DFT results

crystal	space group	theory	remark	excess enthalpy over a mechanical mixture of Pm-3m Ni3PtN and Pm-3m Cr3PtN [meV per atom]
PtNi2CrN	P4/mmm	rev-vdW-DF2	doubtful: it includes the strain energy of another functional's geometry	-19.53
Pt2NiCr5N2	I4/mmm	r2SCAN+rVV10	doubtful: it includes the strain energy of another functional's geometry	-109.5